Calculated properties

With r2SCAN, we obtain for AgBC$_{4}$N$_{3}$P [R3m] (+2.4% uniaxial deformation along [11$\bar{2}$0]) (remark: doubtful) an average electron effective mass of 2.95 m_0. With HSE03, we obtain for the U-Mo compound U$_{2}$Mo [I4/mmm] a calculated E$_{gap}$ of 0.00 eV.